According to hybrid DFT (HSE06), ZrCoGe (Pnma) has a calculated bandgap of 0.00 eV.
At the rMS-RPBEl level, a Bi substitutional on S in Mg$_2$AgInS$_4$ (I$\bar{4}$2m) (25% Bi-doped) shows a calculated energy gap between occupied and unoccupied states of 0.000 eV.
At the DFT (r2SCAN) level, Ag5Zn2Ga4 (C2/m) shows a DOS within ~0.4 eV of E$_F$ of 0.272 states/eV per atom.
At the hybrid DFT (HSE06) level, Y$_2$ScGa$_3$O$_9$ (P6$_3$) shows a formation energy of -2.91 eV atom⁻¹.
According to DFT (r2SCAN), the (010) face of Ti$_3$Ir$_2$CuGaAl$_2$ (Amm2) (t$_{film}$ = 6.2 Å) has a work function φ of 4.49 eV.
According to r2SCAN+SOC, the (100) face of WPd$_2$ (Immm) (t$_{film}$ = 4.1 Å) has a work function φ of 4.77 eV.
At the hybrid DFT (HSE06) level, the (10$\bar{1}$1) face of Ba$_2$SeH$_2$ (P$\bar{3}$m1) (t$_{film}$ = 13.9 Å) shows a calculated bandgap of 2.74 eV.
At the HSEsol level, a (110) film of Ti2NbSb (about 10 Å thick (on the ordered crystal's own axes), with P for the outermost Sb) shows a DOS within ~0.2 eV of E$_F$ of 0.611 states/eV per atom.
According to HSEsol, a (110) film of ZrTiO4 (about 7 Å thick ({100} on the underlying tetragonal axes), with S for the outermost O) has an E$_{vac}$ − E$_{CBM}$ of 5.60 eV.
According to DD-RSH-CAM, NaYPO4F (C2/m) has a calculated largest gap near E$_F$ of 10.07 eV and a calculated energy gap between occupied and unoccupied states of 10.07 eV.
At the hybrid DFT (HSE06) level, MoOCl3 (C2) (remark: doubtful) shows a calculated largest gap near E$_F$ of 1.793 eV.
At the TASK level, LiTl$_2$FeF$_6$ (Fm$\bar{3}$m) shows a maximum site-projected spin moment of 4.368 μ_B.
According to optB88-vdW, a Br substitutional on S (site 3 of 3) in HfZrS$_3$Te (P$\bar{3}$m1) (1-in-18 replacement) (remark: doubtful: it includes the strain energy of another functional's geometry) has a substitution energy E$_{sub}$ of 0.29 eV.
At the SOGGA level, the neutral Au self-interstitial in Au$_4$In$_7$Bi (P$\bar{4}$3m) (vs. pure elements, 24 atoms/cell) shows an E$_f$ of 0.71 eV.
At the r2SCAN+D3(BJ)-ATM+SOC level, the (100) face of Zr$_3$Nb$_2$N$_5$ (C2/m) (t$_{film}$ = 13.8 Å) (remark: doubtful: it includes the strain energy of another functional's geometry) shows a surface energy of 2.80 J/m2.
According to B1WC, a neutral vacancy on the Zn sublattice in Mg$_2$CdZnO$_4$ (P4/mmm) (32-site supercell) (remark: doubtful: the moment doesn't fit the electron count, so bands are partly filled on this k-mesh) has a calculated largest gap near E$_F$ of 1.743 eV, a calculated energy gap between occupied and unoccupied states of 0.000 eV, a total magnetization of the cell of 1 μ_B and a maximum site-projected spin moment of 0.177 μ_B.